Calculated properties

PBEsol predicts that VN (I41md, #109) has a ΔHf of -1.35 eV per atom. Experimentally, VN (face centred cubic, Fm-3m) has a formation enthalpy of -1.13 eV/atom.

PBEsol gives Hf2Fe2IrRhAlIn (I212121) a ΔHf of -0.57 eV per atom.

SevenNet-0 (machine-learned potential) predicts that Li2O (P42/mnm, #136) has a ΔHf of -1.77 eV per atom. Experiment gives Li2O (Fm-3m) a formation enthalpy of -143.1 kcal/mol (298.15 K).

vdW-DF3-opt2 predicts that MoVNbSi (Ama2, #40) (remark: doubtful: it includes the strain energy of another functional's geometry) has a ΔHf of -0.41 eV per atom.

vdW-DF-C09 predicts that Zn2Ag3La (P63/mmc, #194) (remark: doubtful: it includes the strain energy of another functional's geometry) has a ΔHf of -0.19 eV per atom.

r²SCAN predicts that Co5Ga (C2/m) has a ΔHf of -0.05 eV per atom.

r²SCAN predicts that Pb5S2SeTe2 (Imm2, #44) has a ΔHf of -0.59 eV per atom.

r2SCAN+rVV10 gives W2TiZr3Si4 (Amm2, #38) (remark: doubtful: it includes the strain energy of another functional's geometry) a ΔHf of -0.75 eV per atom.

PBEsol gives CuTi4Si4 (C2/m, #12) a ΔHf of -0.76 eV per atom.

r2SCAN+D3(BJ) gives TiHf2Te6 (R-3, #148) a ΔHf of -0.92 eV per atom.

PBEsol gives Hf2CrB6 (P6/mmm) a ΔHf of -0.78 eV per atom.

HSE06+D3(BJ) gives an ultrathin sheet of PdBr3 (C2/m, #12) (1-layer slab) (remark: doubtful: it includes the strain energy of another functional's geometry) a ΔHf of -0.32 eV per atom.

PBEsol predicts that NbScB3 (Cmcm, #63) has a ΔHf of -0.87 eV per atom.

r²SCAN gives NiYGe2 (Cmcm, #63) a ΔHf of -0.75 eV per atom.

SevenNet-0 (machine-learned potential) gives Al2GaTi3 (C2/m, #12) a ΔHf of -0.49 eV per atom.

LDA gives Ga2InAl5Sb4As4 (P1, #1) (remark: doubtful: it includes the strain energy of another functional's geometry) a ΔHf of -0.06 eV per atom.

r²SCAN gives imiterite (HgAg2S2) a ΔHf of -0.18 eV per atom.

vdW-DF gives Mn3V6Ti2Zr (Immm, #71) a ΔHf of -0.10 eV per atom.

HSE06 predicts that InCsBr3 (P-1, #2) has a ΔHf of -1.43 eV per atom.

PBEsol+D3 gives BaSrCdPBi (Cmc21, #36) (remark: doubtful: it includes the strain energy of another functional's geometry) a ΔHf of -0.85 eV per atom.

PET-MAD-S 1.6 (machine-learned potential) predicts that MoTi5 (P-1, #2) has a ΔHf of -0.04 eV per atom.

r2SCAN+D3(BJ)-ATM gives an ultrathin sheet of Ga5InSe5S (Cm, #8) (1-layer slab) a ΔHf of -0.65 eV per atom.

PET-OMAD-S (machine-learned potential) predicts that Sc4SbBi3 (P2/c) has a ΔHf of -0.81 eV per atom.

LDA gives HgZn3Sr4O8 (R-3m, #166) (remark: doubtful: it includes the strain energy of another functional's geometry) a ΔHf of -2.19 eV per atom.